Compound & Case & Functional & Remark & ΔS$_{rxn}$ at 298 K and 1 bar [J/(mol K)] & Zero-point energy correction to the reaction enthalpy [kJ/mol] \\
\hline
gas-phase ligand exchange MoOF$_{4}$ + (CH$_{3}$)$_{3}$CNH$_{2}$ → MoO((CH$_{3}$)$_{3}$CNH)F$_{3}$ + HF & - & ωB97X-D3(BJ) & - & -28.3 & -8.0 \\
reaction of W(NH$_{2}$)$_{3}$F$_{3}$ with NH$_{3}$ to form W(NH$_{2}$)$_{4}$F$_{2}$ and HF in the gas phase & - & ωB97X-D3(BJ) & - & -2.8 & -4.3 \\
the gas-phase oxidative addition IrCl(CO)3 + HI → IrHClI(CO)3 & - & ωB97X-D3(BJ) & the path may end in a higher isomer of the product & -152.2 & 12.2 \\
the gas-phase protolysis RhCl3 + CH3SH → Rh(CH3S)Cl2 + HCl & - & ωB97X-D3(BJ) & a ground state's spin is unsure & -0.8 & -4.1 \\
reaction of SiI$_{3}$CH$_{3}$ with HI to form SiI$_{4}$ and CH$_{4}$ in the gas phase & - & ωB97X-D3(BJ) & - & -22.5 & 8.0 \\
homogeneous gas reaction in which GeH$_{2}$(CH$_{3}$)$_{2}$ and Al(CH$_{3}$)$_{3}$ swap ligands to yield GeH(CH$_{3}$)$_{3}$ and AlH(CH$_{3}$)$_{2}$ & - & ωB97X-D3(BJ) & - & 0.1 & 0.0 \\
reaction of NbH$_{2}$F$_{3}$ with H$_{2}$ to form NbH$_{3}$F$_{2}$ and HF in the gas phase & - & ωB97X-D3(BJ) & - & 22.5 & 8.9 \\
the gas-phase protolysis HfCl4 + HN(CH3)2 → Hf(N(CH3)2)Cl3 + HCl & - & ωB97X-D3(BJ) & - & -4.7 & -13.5 \\
protolytic ligand substitution of Al(CH$_{3}$)$_{2}$Cl(g) with CH$_{3}$C(O)OH(g) that produces Al(CH$_{3}$C(O)O)(CH$_{3}$)$_{2}$(g) and releases HCl(g) & - & ωB97X-D3(BJ) & - & -43.7 & -10.2 \\
the gas-phase abstraction Ru(cymene)(tmm) + F → Ru(cyclo[C(C(CH3)2)CHCHC(CH3)CHCH])(tmm) + HF & cymene: p-cymene, tmm: trimethylenemethane & ωB97X-D3(BJ) & - & 20.7 & -12.6 \\
gas-phase reaction Ru(dmbd)(CO)2 + Si(CH3)(OSiH3)3 → Ru(Si(OSiH3)3)(dmbd)(CH3)(CO)2 & second reactant: a molecular model of a methyl; surface modeled: a low-k organosilicate; dmbd: 2,3-dimethylbutadiene & ωB97X-D3(BJ) & the pair has a much lower bound form, so the molecule may stay on the site instead & -219.6 & 8.2 \\
the gas-phase ligand exchange Ir(cod)Cp + AlH3 → IrH(cod) + AlH2Cp & cod: 1,5-cyclooctadiene & ωB97X-D3(BJ) & - & 47.5 & 3.4 \\